Relaxed structures from a DFT study of ZnEt2 adsorbed on bare monoclinic ZrO2(001)

They can include metastable forms and reference structures, such as a clean host or a free molecule. Learned potentials proposed many of the starting structures, and made any amorphous part.

A slab (C4H10O64ZnZr32), relaxed in r2SCAN+rVV10 with the first 24 atoms held:
111
Lattice="10.2553 0 0 0 10.4642 0 0 0 34" pbc="T T F"
O 4.068 3.734 5
O 9.196 3.734 5
O 4.068 8.966 5
O 9.196 8.966 5
O 1.314 1.067 5.239
O 6.441 1.067 5.239
O 1.314 6.299 5.239
O 6.441 6.299 5.239
Zr 2.827 5.001 5.897
Zr 7.954 5.001 5.897
Zr 2.827 10.233 5.897
Zr 7.954 10.233 5.897
Zr 0.121 2.426 6.085
Zr 5.249 2.426 6.085
Zr 0.121 7.658 6.085
Zr 5.249 7.658 6.085
O 1.55 3.726 6.686
O 6.678 3.726 6.686
O 1.55 8.959 6.686
O 6.678 8.959 6.686
O 3.697 1.302 6.989
O 8.825 1.302 6.989
O 3.697 6.534 6.989
O 8.825 6.534 6.989
O 3.96 3.992 7.608
O 9.085 3.991 7.609
O 3.953 9.221 7.612
O 9.078 9.222 7.611
O 0.929 1.587 7.97
O 6.056 1.588 7.973
O 0.922 6.826 7.981
O 6.049 6.826 7.983
Zr 2.495 2.84 8.497
Zr 7.622 2.841 8.502
Zr 2.492 8.072 8.507
Zr 7.615 8.076 8.506
Zr 4.812 0.232 8.808
Zr 9.934 0.238 8.806
Zr 4.81 5.465 8.819
Zr 9.937 5.467 8.814
O 1.253 4.213 9.305
O 6.388 4.218 9.314
O 1.23 9.419 9.331
O 6.358 9.416 9.341
O 3.268 1.322 9.731
O 8.397 1.333 9.733
O 3.256 6.552 9.746
O 8.384 6.562 9.749
O 3.639 3.898 10.228
O 8.771 3.906 10.24
O 8.728 9.125 10.245
O 3.601 9.108 10.25
O 0.52 1.034 10.634
O 5.646 1.028 10.639
O 0.499 6.259 10.675
O 5.628 6.255 10.691
Zr 2.095 5.003 11.151
Zr 7.226 5.003 11.162
Zr 2.077 10.229 11.153
Zr 7.195 10.225 11.174
Zr 4.413 2.399 11.466
Zr 9.551 2.404 11.472
Zr 4.353 7.595 11.521
Zr 9.486 7.616 11.486
O 0.939 3.564 11.936
O 6.048 3.576 11.928
O 0.782 8.905 11.997
O 5.901 8.901 12.019
O 2.919 1.263 12.361
O 8.053 1.272 12.366
O 2.888 6.443 12.4
O 8.008 6.489 12.407
O 3.301 3.902 12.981
O 8.397 3.965 13.001
O 3.152 9.173 12.967
O 8.276 9.187 12.969
O 0.212 1.513 13.293
O 5.336 1.52 13.289
O 0.121 6.79 13.336
O 5.227 6.788 13.397
Zr 1.744 2.735 13.824
Zr 6.838 2.788 13.827
Zr 1.55 8.123 13.875
Zr 6.698 8.074 13.893
Zr 4.085 0.208 14.059
Zr 9.168 0.249 14.068
Zr 4.027 5.398 14.203
Zr 9.108 5.541 14.169
O 0.564 4.176 14.578
O 5.725 4.21 14.612
O 0.379 9.445 14.778
O 5.545 9.434 14.793
O 2.828 1.419 14.986
O 7.961 1.508 14.998
O 2.664 6.83 14.966
O 7.837 6.828 14.996
Zn 1.553 5.359 15.931
H 3.846 3.489 15.993
H 8.773 4.389 16.175
H 4.889 6.01 16.325
C 3.345 4.365 16.415
H 9.739 6.96 16.498
C 10.169 6.026 16.874
C 4.367 5.335 17.032
C 9.071 4.975 17.076
H 2.768 3.913 17.232
H 5.181 4.814 17.54
H 8.139 5.389 17.467
H 9.412 4.174 17.736
H 3.876 6.02 17.726
H 0.297 6.305 17.861

A slab (C4H10O64ZnZr32), relaxed in r2SCAN+rVV10 with the first 24 atoms held:
111
Lattice="10.2553 0 0 0 10.4642 0 0 0 34" pbc="T T F"
O 4.068 3.734 5
O 9.196 3.734 5
O 4.068 8.966 5
O 9.196 8.966 5
O 1.314 1.067 5.239
O 6.441 1.067 5.239
O 1.314 6.299 5.239
O 6.441 6.299 5.239
Zr 2.827 5.001 5.897
Zr 7.954 5.001 5.897
Zr 2.827 10.233 5.897
Zr 7.954 10.233 5.897
Zr 0.121 2.426 6.085
Zr 5.249 2.426 6.085
Zr 0.121 7.658 6.085
Zr 5.249 7.658 6.085
O 1.55 3.726 6.686
O 6.678 3.726 6.686
O 1.55 8.959 6.686
O 6.678 8.959 6.686
O 3.697 1.302 6.989
O 8.825 1.302 6.989
O 3.697 6.534 6.989
O 8.825 6.534 6.989
O 3.959 3.991 7.606
O 9.085 3.993 7.609
O 3.952 9.223 7.61
O 9.081 9.22 7.612
O 0.928 1.587 7.975
O 6.056 1.588 7.97
O 0.92 6.827 7.984
O 6.051 6.825 7.98
Zr 2.497 2.841 8.499
Zr 7.622 2.841 8.499
Zr 2.489 8.075 8.503
Zr 7.62 8.071 8.508
Zr 4.807 0.24 8.808
Zr 9.941 0.231 8.809
Zr 4.809 5.466 8.814
Zr 9.937 5.466 8.819
O 1.26 4.218 9.31
O 6.377 4.208 9.312
O 1.232 9.415 9.341
O 6.362 9.424 9.329
O 3.27 1.333 9.732
O 8.395 1.321 9.733
O 3.257 6.563 9.748
O 8.384 6.551 9.746
O 3.643 3.906 10.233
O 8.762 3.896 10.231
O 3.603 9.128 10.243
O 8.733 9.107 10.252
O 0.513 1.02 10.643
O 5.651 1.04 10.637
O 0.499 6.25 10.693
O 5.628 6.262 10.672
Zr 2.094 4.996 11.157
Zr 7.224 5.008 11.154
Zr 2.067 10.221 11.175
Zr 7.209 10.232 11.152
Zr 4.425 2.41 11.473
Zr 9.533 2.393 11.467
Zr 4.359 7.619 11.481
Zr 9.488 7.596 11.525
O 0.915 3.567 11.92
O 6.052 3.589 11.959
O 0.789 8.888 12.022
O 5.917 8.902 11.987
O 2.932 1.264 12.361
O 8.037 1.266 12.368
O 8.017 6.449 12.402
O 2.882 6.484 12.402
O 8.417 3.905 12.988
O 3.265 3.952 12.975
O 3.158 9.178 12.973
O 8.29 9.175 12.965
O 0.203 1.512 13.289
O 5.336 1.535 13.302
O 5.252 6.791 13.33
O 0.105 6.791 13.406
Zr 1.709 2.778 13.817
Zr 6.861 2.756 13.848
Zr 1.583 8.062 13.904
Zr 6.689 8.121 13.865
Zr 9.207 0.21 14.068
Zr 4.045 0.252 14.063
Zr 3.987 5.529 14.133
Zr 9.156 5.394 14.212
O 0.612 4.206 14.598
O 5.648 4.191 14.625
O 0.422 9.43 14.786
O 5.529 9.459 14.755
O 7.947 1.429 14.987
O 2.831 1.502 14.991
O 2.74 6.799 15.004
O 7.783 6.825 14.969
H 9.004 3.457 15.985
Zn 6.677 5.382 15.974
H 10.028 6.019 16.294
C 8.505 4.348 16.375
H 4.176 5.689 16.745
H 4.967 8.098 16.82
C 9.523 5.322 16.996
C 5.175 5.949 17.141
H 7.898 3.928 17.188
H 0.097 4.807 17.483
C 5.137 7.394 17.637
H 9.03 5.989 17.704
H 5.271 5.261 17.991
H 6.086 7.676 18.1
H 4.35 7.56 18.379
